Simulation summary

ordered Ge0.25Si0.75 (R3m), -1% biaxial strain in the (0001) plane
functional: LDA
E_strain: 2.804 meV/atom
mean in-plane stress σ_∥ (positive = tensile): -2.270 GPa

BaLaBiCl8 (C2), +2% uniaxial strain along [010]
functional: PET-OMat-S+D3(BJ) (machine-learned potential)
E_strain: 2.015 meV/atom
axial stress under uniaxial loading (tensile positive): 1.217 GPa

Co2NiSn2S2 (C2/m), -0.75% biaxial strain in the (001) plane
functional: MACE-MPA-0 (machine-learned potential)
E_strain: 1.037 meV/atom
mean in-plane stress σ_∥ (positive = tensile): -1.429 GPa

Ti5CoSb2 (I4/mcm), +3% biaxial strain in the (100) plane
functional: PET-OMAD-S (machine-learned potential)
E_strain: 18.73 meV/atom
mean in-plane stress σ_∥ (positive = tensile): 5.718 GPa

Hf2ZrRuN4 (Pmmm), +1.6% biaxial strain in the (001) plane, other dimensions held
functional: PET-MAD-S 1.6 (machine-learned potential)
E_strain: 9.917 meV/atom
mean in-plane stress σ_∥ (positive = tensile): 8.570 GPa

PbSnTe2 (Pmma), -0.5% biaxial strain in the (001) plane
functional: PET-OMat-S (machine-learned potential)
E_strain: 0.289 meV/atom
mean in-plane stress σ_∥ (positive = tensile): -0.261 GPa

galena (PbS) (Fm-3m), -1.5% biaxial strain in the (001) plane
functional: PET-OMat-S (machine-learned potential)
E_strain: 5.398 meV/atom
mean in-plane stress σ_∥ (positive = tensile): -2.247 GPa

ordered In0.5Ga0.5Te (I222), +1% biaxial strain in the (100) plane
functional: PBE
E_strain: 0.522 meV/atom
mean in-plane stress σ_∥ (positive = tensile): 0.381 GPa

HfNbIr2O8 (C2/m), -1% uniaxial strain along [001]
functional: SevenNet-0 (machine-learned potential)
E_strain: 0.246 meV/atom
axial stress under uniaxial loading (tensile positive): -0.669 GPa

BaCeNCl3 (Ima2), +3.6% biaxial strain in the (001) plane, other dimensions held
functional: PBE
E_strain: 6.321 meV/atom
mean in-plane stress σ_∥ (positive = tensile): 1.006 GPa

Ba2LaCu3O7 (Pmmm), +1.6% biaxial strain in the (001) plane, other dimensions held
functional: CHGNet 0.3.0 (machine-learned potential)
E_strain: 5.626 meV/atom
mean in-plane stress σ_∥ (positive = tensile): 3.854 GPa

BaSrZr2O6 (P4/mmm), +1.2% biaxial strain in the (001) plane
functional: PET-OMat-S+D3(BJ) (machine-learned potential)
E_strain: 4.418 meV/atom
mean in-plane stress σ_∥ (positive = tensile): 3.943 GPa